{"compound": "TaCoSb", "space_group": "F-43m", "system": "(110) surface, 6.3 Å film", "method": "DFT (PBE)", "E_surf [J m⁻²]": 1.14}
{"compound": "wurtzite ZnO", "space_group": "#186", "system": "(10-10) surface plane, 8.4 Å thin film", "method": "MACE-MPA-0 (machine-learned potential)", "E_surf [J m⁻²]": 0.88}
{"compound": "MgYGa", "space_group": "P-62m", "system": "(10-10) surface, 6.2 Å film", "method": "DFT-LDA", "E_surf [J m⁻²]": 1.50}
{"compound": "rocksalt YN", "space_group": "#225", "system": "(001) surface plane, 7.4 Å thin film", "method": "DFT (PBE)", "E_surf [J m⁻²]": 1.01}
{"compound": "Sc2AlN3", "space_group": "#36", "system": "(100) surface plane, 10.6 Å thin film", "method": "PET-OMat-S (machine-learned potential)", "E_surf [J m⁻²]": 1.39}
{"compound": "RhGe", "space_group": "Pnma", "system": "(100) surface, 11.3 Å film", "method": "DFT (PBEsol)", "E_surf [J m⁻²]": 2.25}
{"compound": "Cd2ZnS3", "space_group": "#5", "system": "(100) surface plane, 12.0 Å thin film", "method": "DFT (PBE)", "remark": "doubtful: it includes the strain energy of another functional's geometry", "E_surf [J m⁻²]": 0.43}
{"compound": "Hf2TiCN2", "space_group": "#156", "system": "(11-20) surface plane, 7.9 Å thin film", "method": "r2SCAN meta-GGA", "E_surf [J m⁻²]": 3.23}
{"compound": "hexagonal Gd2O3", "space_group": "#164", "system": "(0001) surface plane, 11.7 Å thin film", "method": "MACE-MPA-0+D3(BJ) (machine-learned potential)", "E_surf [J m⁻²]": 1.15}
{"compound": "AgCd", "space_group": "#221", "system": "(110) surface plane, 9.4 Å thin film", "method": "DFT (PBEsol)", "E_surf [J m⁻²]": 0.86}
{"compound": "Zn4S2SeTe", "space_group": "Cm", "system": "(010) surface, 8.1 Å film", "method": "DFT (PBE)", "E_surf [J m⁻²]": 0.28}
{"compound": "ZrSiC2", "space_group": "P3m1", "system": "(11-20) surface, 8.2 Å film", "method": "DFT (PBEsol)", "remark": "doubtful: the cells may differ in a second way, such as a distortion that only some of them made, so their differences needn't come from the stated change", "E_surf [J m⁻²]": 1.32}